{"formula": "Ta2Ni3Al", "sg": "P63/mmc", "case": "(10-10) surface, 8.4 Å film", "xc": "v2-sregTM", "DOS within ~0.2 eV of EF [states/eV per atom]": 1.345}
{"formula": "Tl2ReBr6", "sg": "C2/m", "xc": "LDA", "remark": "not the ground state", "maximum site-projected spin moment [μB]": 2.282}
{"formula": "Al3Ni2Ru3Ti2", "sg": "P4mm", "xc": "PET-OMat-S (machine-learned potential)", "C44 [GPa]": 87.53, "Poisson's ratio (Voigt–Reuss–Hill average)": 0.272, "polycrystalline P-wave velocity [km s⁻¹]": 6.483, "polycrystalline transverse sound velocity [km s⁻¹]": 3.626, "Debye temperature derived from elastic moduli [K]": 504.7}
{"formula": "BaPtZn", "sg": "P-6m2", "case": "(11-20) surface, 8.8 Å film", "xc": "HSE06", "E_vac − EF [eV]": 2.7}